DFT (r2SCAN) gives Mg8NiSn2 intermetallic [Immm] a shortest Mg–Ni bond length of 2.50 angstrom, a first-neighbor distance r(Mg–Mg) of 2.97 angstrom and a shortest Mg–Sn bond length of 3.02 angstrom.
DFT (r2SCAN) predicts that half-Heusler HfRhSb [F-43m] has a shortest Hf–Rh bond length of 2.71 angstrom and a shortest Rh–Sb bond length of 2.71 angstrom.